Calculated properties

[HSE06] SrCaPb in Pnma, no. 62: computed energy band gap = 0.64 eV
[HSE06 with spin-orbit coupling] BiAs (bismuth arsenide) in R3m, no. 160: computed energy band gap = 0.00 eV
[HSE06] Sr8PtSi2O14 in C2: computed energy band gap = 4.04 eV
[PBEsol] Y2Zr2N3 in C2/m: computed energy band gap = 0.00 eV